high-temperature clinoenstatite (MgSiO3) by PBE → ΔEf -2.78 eV/atom [experimental value: MgSiO3 (enstatite, Pbca): formation enthalpy -1546.8 kJ/mol (298 K)]
CrCl2 in No. 9 by r²SCAN → ΔEf -1.38 eV/atom [experimental value: CrCl2 (orthorhombic, Pnnm): formation enthalpy -94.5 kcal/mol (298 K)]
ZrIBr in No. 31 by r2SCAN+rVV10 → ΔEf -1.25 eV/atom
Nb2Ir2InSb in No. 122 by PBE → ΔEf -0.44 eV/atom
BaCu2GeS4 in I-42m by r²SCAN → ΔEf -0.91 eV/atom
FeBe4Al in No. 216 by PBE → ΔEf -0.23 eV/atom
CsNiO2 in Cmce by r2SCAN+U → ΔEf -1.18 eV/atom
RbAuSeO4 in No. 11 by r2SCAN+rVV10 → ΔEf -0.94 eV/atom